{"compound": "ZrTi2NiPd3As4", "space_group": "Pm", "method": "r2SCAN", "mean net atomic charge of Zr from Bader analysis [e]": 1.70, "mean net atomic charge of Ti from Bader analysis [e]": 1.46, "mean net atomic charge of Ni from Bader analysis [e]": -0.10, "mean net atomic charge of Pd from Bader analysis [e]": -0.50, "mean net atomic charge of As from Bader analysis [e]": -0.75}